HSEsol predicts that K<sub>3</sub>Cl<sub>2</sub>I [P-6m2, hexagonal] has a calculated E<sub>gap</sub> of 4.47 eV.